Simulation summary

MACE-MPA-0 (machine-learned potential) run on hcp Zn (space group P63/mmc), started as Cmcm finished: energy relative to hcp = 0.00 meV/atom